Formula, Space group, Case, Method, Remark, Result
"HfO2(-111) (monoclinic, hydroxylated, 2.3 terminal OH nm⁻² + 2.3 bridging OH nm⁻²)", -, "Cl atom (bonded to Ta; Cl-Ta 2.33 Å) of intact adsorbed TaCl5, adsorbed at an areal density of 0.76/nm²", r2SCAN on r2SCAN+rVV10 geometries, a bond of the surface opens, "Bader effective charge of chlorine in the ground state -0.55 e; Bader charge on core-ionised Cl, counting the hole's positive charge 0.09 e; change in adsorbate Bader electron population from the ground state to the core-hole state (overestimates electron transfer) 0.24"
SnHI2⁻ formation by electron attachment to gas-phase SnHI3 with loss of a neutral iodine atom, -, -, r2SCAN-D4//ωB97X-D3(BJ), not checked against measurements, thermochemical threshold at 0 K -0.85 eV
"bare Si(100), with buckled dimers (p(2×2))", -, "C atom (bonded to 2 O, and to Si of the surface) of intact adsorbed CO2, coverage 0.85 per nm²", r2SCAN ΔSCF on r2SCAN+rVV10 geometries, "not checked against measurements; less sure, as electrons probably drifted into a level that the hole pulls down", ΔBE(C 1s) vs. gas-phase CO2 (reference C bonded to 2 O) -5.48 eV; C 1s final-state shift (screening part only) vs. C bonded to 2 O in CO2(g) -4.18 eV
AlH2(dmap) adsorbed on Cu(111), -, dmap: 1-dimethylamino-2-propoxide, rev-vdW-DF2, "some starts fell apart, so it may be short-lived", "shortest Al-Cu distance (adsorbate Al, surface Cu) 2.45 angstrom; shortest H-Cu distance (adsorbate H, surface Cu) 1.60 angstrom; longest C–C bond in the adsorbed species 1.54 angstrom; Al-O bond length of the adsorbed species 1.75 angstrom; C-O bond length of the adsorbed species 1.41 angstrom; Al-N bond length of the adsorbed species 2.08 angstrom"
"OH/NH-terminated β-Si3N4(0001) (6.0 OH/nm², 6.0 NH/nm²)", -, "etch step (*N)2(*NH)Si(OH) + HCl(g) → (*N)(*NH)SiCl(OH) + *NH (HCl breaking the Si-N back bond (to *N)), cell area 1.50 nm²", HSE06-D3(BJ)//r2SCAN+rVV10 with a ωB97M-V cluster correction, "not checked against measurements; the surface is metastable, as it has a lower form", ΔE_ads prior to reaction (< 0 when bound) -0.34 eV; ΔE_rxn from isolated reactants to product 0.48 eV
dimerized Si0.5Ge0.5(100)-(2×1) with all dimer atoms singly capped by hydrogen, -, "etch step (*Si)2(*SiH)Ge(OH) + H2O(g) + H2O(g) → (*Si)(*SiH)Ge(OH)2 + *SiH + H2O(g) (H2O breaking the Ge-Si back bond, with a second H2O as the proton's relay), site: Ge, initial bonds: O 1.81 Å, Si 2.40 Å, Si 2.41 Å, Si 2.46 Å, bond broken: 2.41 Å, cell area: 1.22 nm²", transition-state theory on r2SCAN+rVV10, this method missed its lab check on barriers; one random arrangement of the alloy, "log10 of the forward rate constant (s⁻¹) at 25 °C, starting from the adsorbed reactant -20.1; log10 of the forward rate constant (s⁻¹) at 250 °C, starting from the adsorbed reactant -6.6; log10 of the forward rate constant (s⁻¹) at 600 °C, starting from the adsorbed reactant 0.6"
reaction Al(Me-amd)* → Al* + Me-amd* on Al-terminated θ-CuAl2(001), -, "Me-amd: N,N'-dimethylacetamidinate", rev-vdW-DF2, this method missed its lab check, "ETS − EIS, with the adsorbed reactant as initial state 0.37 eV"
YAl3N4, Cm, "Mo on Al's site, an ordered alloy, on the 2a site with 4 N neighbours at a mean 1.95 Å", DFT (r2SCAN), -, "d_min(Mo–N), q = +3 1.84 angstrom; Δr(Mo) from the lattice site, q = +3 0.03 angstrom; d_min(Mo–N), q = +2 1.88 angstrom; Δr(Mo) from the lattice site, q = +2 0.11 angstrom; d_min(Mo–N), q = +1 1.97 angstrom; Δr(Mo) from the lattice site, q = +1 0.19 angstrom"
the reaction SiH4* + Br* → SiH3* + HBr* on W(110), -, -, rev-vdW-DF2, not checked against measurements, ΔEr (each adsorbed species calculated separately) 2.14 eV
methylated a-SiO2 (SiOCH model) with 2.8 Si-CH3 and 1.4 OH per nm², -, "reaction O-H* + MoO2Br2 → O-MoOBr2(OH)*, surface cell area 1.45 nm²", ωB97M-V//r2SCAN+rVV10, r2SCAN+rVV10 missed its lab check on barriers; one patch of a glass that a learned potential made; the slab may have a lower form, activation barrier from the adsorbed state 1.30 eV; TS energy relative to separated reactants 0.58 eV
reaction TiCp2* → Ti(Cp)* + (Cp)* on Al-terminated Al3Ti(110), -, -, harmonic transition-state theory on optB88-vdW//rev-vdW-DF2, the same calculation in rev-vdW-DF2 missed its lab check on barriers, "log10 of the reverse rate constant in s⁻¹ at 300 °C, per site at unit coverages 6.9"
clean Mo(110) surface versus an a-SiO2 surface with 4.1 OH groups per nm², -, "initial uptake of TaCl5 with no inhibitor, 10 Pa precursor partial pressure", transition-state theory on r2SCAN+rVV10 (no better than guessing on published processes), "this method missed its lab check on sticking probabilities; first steps on ideal surfaces, not a film's selectivity; one patch of a glass that a learned potential made; the slab has a lower form; this approach missed its lab check on selectivity; uptake on Mo(110) may be too high", log10[uptake rate on Mo(110) / uptake rate on SiO2] at 250 °C 0.0; log10[uptake rate on Mo(110) / uptake rate on SiO2] at 400 °C 0.2; log10[uptake rate on Mo(110) / uptake rate on SiO2] at 550 °C 0.4
"near-interface As dangling bond backed by Al, Ga and In (one each) in an Al2O3 on As-terminated In0.5Ga0.5As(001) stack", -, "0.8 Å into the In0.5Ga0.5As from interface 2, the lower As-terminated (001) face of In0.5Ga0.5As against Al2O3, Fermi level at the VBM of In0.5Ga0.5As, against H2 molecules", hybrid DFT (HSE06), one site in one model; not checked against measurements, ΔEf (q = -1) from the H-terminated site 0.67 eV
amorphous InGaZnO4 of low density (5.24 g/cm³), -, "Ga atom (bonded to 4 O; 3.16 Å from the defect) at interstitial H (charge -1; as a hydroxyl; nearest metals Ga at 2.4 Å, Zn at 2.8 Å, In at 2.9 Å, Ga at 3.0 Å and Ga at 3.2 Å)", DFT (r2SCAN), "such values missed their lab check; a learned potential made the glass; it may ionize in a larger cell; metals trap two of the electrons, and in HSE06 such forms are almost never as stable as charge +1; includes a lasting rearrangement of the glass", gallium-71 quadrupolar coupling C_Q 15.2 MHz; ηQ 0.49
a vacancy of O at the 180° domain wall on (100) in polar orthorhombic (Pca21) Hf0.5Zr0.5O2, -, "with the tetragonal pattern kept and the polar layers in register, cations ordered in planes that alternate along c, charge 0, defect at (0.25, 0.75, 0.25) of the non-polar parent's cell, 3-fold O site, one defect per 51 Å² of wall, wall moving with oxygen staying in its cation tetrahedron", PBEsol on r2SCAN+rVV10 geometries, not checked against measurements; depends on the cell's width, "barrier to domain-wall motion in the defect-free reference, same wall area 0.294 eV"
freestanding (101)-oriented tetragonal ZrO2 (P42/nmc) thin film with a thickness of 5 cation layers, -, "indexed with a = 3.6 Å, b = 3.6 Å, c = 5.2 Å, coverage of 1 HF per 45 Å² on each surface", r2SCAN on r2SCAN+rVV10 geometries, not checked against measurements, "γ_surf (mean of both faces, relative to the crystal and free HF at 0 K) 0.44 J/m²; energy with respect to the bulk monoclinic (P21/c) phase and isolated HF at 0 K 204.5 meV per cation; parent bulk phase energy with the monoclinic (P21/c) bulk set to zero 79.8 meV per cation; mean HF uptake energy per molecule, relative to the adsorbate-free film (negative if downhill) -2.268 eV"
AlCu3, "Pmmn, #59", a < b setting, PBEsol + Boltzmann transport, the same calculation in r2SCAN missed its lab check, "electrical resistivity due to phonon scattering at 295 K, current along a 3.47 μΩ·cm; ρb(295 K), phonon-limited 5.17 μΩ·cm; phonon-limited electrical resistivity along c at 295 K 5.16 μΩ·cm; phonon-limited electrical resistivity at 295 K, averaged over directions 4.44 μΩ·cm"
"H-containing amorphous SiBCN (8 at.% H, simulated as Si28B24N54C8H10)", -, "reaction B-C + NH3 → B-NH2 + H-C of one molecule with one B-C bond, single typical site: bond length 1.62 Å, B under attack with 2 N and 1 C neighbors, departing C with 3 B and 1 Si neighbors at 104°, 113° and 133° to the bond", r2SCAN+rVV10, "barely checked against measurements; the glass is a bond-switching model; this glass's gap and easiest reactions may be those of defects; probably about 0.2 eV too low, to judge by coupled cluster on molecules", E(TS) − E(free molecule) − E(empty glass) 2.02 eV
neutral complex [Co(C4H5NO4)(H2O)3] in water, -, "octahedral, quartet, ligand bound by 1 amine N and 2 carboxyl O; ligand, in any protonation state: iminodiacetate", B3LYP-D4/C-PCM with no outer waters, -, Co–O(carboxyl) bond length 2.066 angstrom; Co–N(amine) bond length 2.159 angstrom; length of the shortest Co–OH₂ bond 2.144 angstrom; maximum Co–O(water) bond length 2.170 angstrom
an extra Al atom in amorphous AlN, -, "charge 0, mean over cells", r2SCAN+rVV10 on r2SCAN geometries, not checked against measurements; a learned potential made the glass; charge or spin leaves the guest in some cells; an electronic state is unsure; a lower path may be missing, energy barrier to migrate 10 Å from the most stable site 3.50 eV
an adlayer of NH2 on Ru(10-15), -, 1.35 nm² cell, rev-vdW-DF2, -, work function Φ at 13.3 nm⁻² 2.76 eV; mean Bader charge per adsorbate at 13.3 per nm² -0.37 e; work function Φ at 14.8 nm⁻² 2.71 eV; mean Bader charge per adsorbate at 14.8 per nm² -0.35 e
breakdown of Al(CH2CHCH2)(CH3)2 already adsorbed on Al/Co-terminated CoAl(110) into Al(CH3)2* and CH2CHCH2*, -, -, harmonic transition-state theory on rev-vdW-DF2, "this method missed its lab check on barriers; only an estimate, as no saddle converged", "log10 of the reverse rate constant in s⁻¹ at 300 °C, per site at unit coverages 11.5; log₁₀ of the surface reaction probability per collision from the gas phase at 300 °C 0.0"
Heusler Cu2ZrAl, Fm-3m, r2SCAN structure, PBEsol + Boltzmann transport with a constant mean free path, the same calculation in r2SCAN missed its lab check, apparent carrier conc. n_Hall at 295 K (from magnitude of avg. RH) 3.08 ×10²² cm⁻³; Hall mobility per nm of mean free path at 295 K 1.66 cm²/(V s)
rutile TiO2 with 4 interstitial H and 1 Ti vacancy in 16 formula units, -, "lowest-energy config. found, stress = 0, SG C2/m, ideal rutile axes a ≤ b", r2SCAN+rVV10, not checked against measurements; functionals disagree on whether it's polar; undoped rutile TiO2 comes out much too soft; includes local shifts around the defects, ionic contribution to the polarization based on formal charges 0.0 μC cm⁻²